| Formula | Space group | System | lab value | Theory | Result |
|---|---|---|---|---|---|
| ScMg8N2 | P-3m1 | - | - | r2SCAN meta-GGA | computed band gap 0.00 eV |
| ZnAl₂SnAs₄ | Pmn2₁, #31 | - | - | HSE06 hybrid DFT | computed band gap 1.47 eV |
| Cu3AlSi2B12 | P42/mmc | - | - | r2SCANh | volume 9.4 Å³/atom |
| Cs₂MgP₂O₆ | R3̄m, #166 | - | - | r2SCAN+rVV10 | net magnetic moment 0.00 μB/atom |
| iron(II) sulfate | Pnma, #62 | - | FeSO4 (phase not stated): formation enthalpy -928 kJ/mol (298 K) | r2SCAN+U | formation energy -1.64 eV/atom |
| Na2InAlSn4 | Cc | - | - | r2SCAN+rVV10 | bulk modulus 41 GPa |
| Mo₄RuSi₃ | I4/mcm, #140 | (211) face | - | r2SCAN meta-GGA | surface energy 2.41 J/m2 |
| Al₂Nb₆O₁₁ | P3̄m1, #164 | - | - | HSE06 hybrid DFT | computed band gap 1.75 eV |
| Sn₂GeTe₃ | P3m1, #156 | - | - | HSE06 hybrid DFT | computed least direct gap 0.61 eV |
| K2Pt2Ge | P-3m1 | - | - | r2SCAN meta-GGA | formation energy -0.32 eV/atom |
| NaSc2PS2 | P-3m1 | - | - | r2SCAN+rVV10, without spin-orbit coupling, at 300 K | density-of-states mass of the electrons 1.40 mₑ; density-of-states mass of the holes 1.15 mₑ |
| K₃(O₂)I | P4/mmm, #123 | - | - | r2SCAN+rVV10 | shear modulus 15 GPa; Young's modulus 38 GPa |
| GeSiAs₂ | R3m, #160 | - | - | r2SCAN+D4 | formation energy -0.06 eV/atom |
| BeAlPTe | R3m, #160 | - | - | HSE06 hybrid DFT | formation energy -0.60 eV/atom |
| Ag₃InGa₂Se₆ | I4̄, #82 | - | - | r2SCAN+rVV10 | net magnetic moment 0.00 μB/atom |
| Sn₃Ge₄Si | I4̄2m, #121 | - | - | r2SCAN+rVV10 | net magnetic moment 0.00 μB/atom |